{"formula": "ScZn2Ga", "sg": "P4/mmm, tetragonal", "xc": "DFT-LDA", "density of electronic states g(E) within roughly 0.4 eV on either side of the Fermi level [states/eV per atom]": 0.564}
{"formula": "CoNiZnGe", "sg": "F-43m, cubic", "case": "neutral zinc vacancy, 32 atoms per supercell", "xc": "r²SCAN+rVV10", "density of electronic states g(E) within roughly 0.4 eV on either side of the Fermi level [states/eV per atom]": 0.345, "spin polarisation in the vicinity of the Fermi level [%]": 6.62, "maximum spin magnetic moment on a single atom [μ_B]": 1.211}
{"formula": "Ti2AlC MAX phase", "xc": "MS0", "density of electronic states g(E) within roughly 0.4 eV on either side of the Fermi level [states/eV per atom]": 0.363}
{"formula": "W2Ru3Ir3", "sg": "Pm, monoclinic", "case": "neutral iridium vacancy (site 2 of 3), 32 atoms per supercell", "xc": "HSE06 hybrid DFT", "density of electronic states g(E) within roughly 0.4 eV on either side of the Fermi level [states/eV per atom]": 0.400}